{"formula": "Nb2CoAl3 (10-10) surface", "sg": "P6_3/mmc, no. 194", "case": "8.9 Å thick layer", "xc": "hybrid DFT (HSE06)", "remark": "doubtful: it includes the strain energy of another functional's geometry", "surface formation energy [J m-2]": 2.07}